Calculated properties

According to r2SCAN+rVV10, the reaction O-H* + InMe3 → O-InMe2* + CH4 (first ligand exchange) on dried amorphous SiO2, with strained, exposed Si and 1.4 free OH per nm² (1.45 nm² supercell) (remark: one patch of a glass that a learned potential made) has a highest occupied orbital energy E$_{HOMO}$ of the unreacted slab (vacuum level at zero) of -8.00 eV, an energy of the slab's lowest unoccupied state relative to the vacuum level before reaction of -2.22 eV and a μ$_z$(TS) − μ$_z$(initial surface) per cell with z pointing out of the surface of 0.13 e Å.
According to r2SCAN+rVV10, the etch step CF3I(g) → CF3 (on 1 O) + I (on 2 Ga), with the surface's Ga-O formed, and Ga-O and Ga-O parted (CF3I breaking its C-I bond) on bare β-Ga2O3(010) (1.37 nm² cell) (remark: the surface is metastable, as it has a lower form) has a slab valence band maximum (VBM) including surface states, relative to vacuum, before reaction of -6.44 eV, a slab LUMO energy vs. vacuum before the reaction step of -4.57 eV and a change in the slab's outward dipole per simulation cell on going from the unreacted surface to the saddle point of 0.63 e Å.
According to r2SCAN+rVV10, a neutral Be atom on Al's site in pristine (11-20) facet of AlN (1.07 nm² supercell) (remark: includes a rearrangement of the surface; its k-points omit Γ, so the gap may be too wide) has a highest occupied level of the slab (with Be in the fourth atomic layer, relative to vacuum) of -5.85 eV, a lowest unoccupied level of the slab (with Be in the fourth atomic layer, relative to vacuum) of -5.01 eV and a highest occupied level of the slab (with Be in the fifth atomic layer, relative to vacuum) of -6.09 eV.
According to r2SCAN+rVV10, the reaction O-H* + NbF5 → O-NbF4* + HF (first ligand exchange) on hydroxylated monoclinic HfO2(-111), with 2.3 terminal OH and 2.3 bridging OH per nm² (1.31 nm² cell) has a highest occupied orbital energy E$_{HOMO}$ of the unreacted slab (vacuum level at zero) of -7.02 eV, an energy of the slab's lowest unoccupied state relative to the vacuum level before reaction of -2.18 eV and a μ$_z$(TS) − μ$_z$(initial surface) per cell with z pointing out of the surface of -0.50 e Å.
At the r2SCAN+rVV10 level, the etch step (*Ge)GeCl3 + Cl2(g) → *GeCl + GeCl4(g) (Cl2 breaking the last Ge-Ge back bond; once the site has reacted with 2 Cl2) on (100) surface of Si$_{0.5}$Ge$_{0.5}$ in the 2×1 reconstruction with one Cl at each end of every dimer (Ge center with initial d(Ge–Cl) = 2.17, 2.17, 2.19 Å and d(Ge–Ge) = 2.57 Å, breaking the 2.57 Å bond, cell area 1.22 nm²) (remark: includes the strain of a crowded layer; its k-points omit Γ, so the gap may be too wide; may include the relief of strain in an etched pit; one random arrangement of the alloy) shows a highest occupied eigenvalue of the reacted slab, referenced to the vacuum level, with no gas-phase products present of -6.30 eV and a position of the slab's lowest empty electronic level after the step and loss of any gaseous product (vacuum level set to zero) of -4.82 eV.
According to HSE06//r2SCAN+rVV10, In$_{0.5}$Ga$_{0.5}$As(110) slab, initially bare, with Cl surface coverage of 8.2 atoms per square nanometre (1.46 nm² surface cell) (remark: a rebuilt layer, which a real surface needn't reach; r2SCAN+rVV10 missed its lab check on level shifts; the alloy is an ordered stand-in) has an energy of the slab's highest occupied electronic state, with the vacuum level at zero of -6.33 eV and an E$_{LUMO}$ − E$_{vac}$ of the slab of -5.02 eV.
At the r2SCAN+rVV10 level, the reaction O-H* + SnMe(NMe2)3 → O-SnMe(NMe2)2* + HNMe2 (first ligand exchange) on hydroxylated α-Al$_2$O$_3$(0001) surface bearing 15.3 bridging OH per nm² (1.37 nm² supercell) (remark: other bonds change too) shows an E$_{HOMO}$ (slab, vs. vacuum, after reaction, any gas product removed) of -4.84 eV, a position of the reacted slab's lowest empty electronic state relative to E$_{vac}$ after release of any product gas of -0.65 eV and a reaction-induced change in the cell's outward surface dipole, with any gaseous byproduct removed, relative to the surface before the step of 0.27 e Å.
According to r2SCAN+rVV10, the reaction N-H* + SiH2(NEt2)2 → N-SiH2(NEt2)* + HNEt2 (first ligand exchange) on NH$_2$/H-terminated AlN(10-10) (one NH$_2$ per surface Al, one H per surface N) (0.93 nm² supercell) has a highest occupied orbital energy E$_{HOMO}$ of the unreacted slab (vacuum level at zero) of -5.28 eV, an energy of the slab's lowest unoccupied state relative to the vacuum level before reaction of -1.14 eV, an E$_{HOMO}$ (slab, vs. vacuum, after reaction, any gas product removed) of -5.05 eV and a position of the reacted slab's lowest empty electronic state relative to E$_{vac}$ after release of any product gas of -1.14 eV.
At the r2SCAN+rVV10 level, the reaction TiCl4 → TiCl3* + Cl* (dissociative adsorption) on clean monoclinic ZrO$_2$ (-111) surface (1.33 nm² supercell) shows a highest occupied orbital energy E$_{HOMO}$ of the unreacted slab (vacuum level at zero) of -6.88 eV, an energy of the slab's lowest unoccupied state relative to the vacuum level before reaction of -2.72 eV and a μ$_z$(TS) − μ$_z$(initial surface) per cell with z pointing out of the surface of -0.65 e Å.
According to r2SCAN+rVV10, the etch step (*C)3Si• + PF5(g) → (*C)3SiF + PF4(g) (the dangling bond taking F from PF5) on (0001)-oriented 4H-SiC in which every outermost silicon atom carries one hydrogen atom (0.98 nm² surface cell) (remark: on the hexagonally stacked one of this polytype's two terraces) has a slab valence band maximum (VBM) including surface states, relative to vacuum, before reaction of -5.37 eV, a slab LUMO energy vs. vacuum before the reaction step of -3.63 eV and a change in the slab's outward dipole per simulation cell on going from the unreacted surface to the saddle point of -0.32 e Å.